{"formula": "Pd₅BH₄", "sg": "C2/m", "xc": "PBEsol with the coupling to phonons", "Sommerfeld constant γ [mJ/(mol K²)]": 7.61}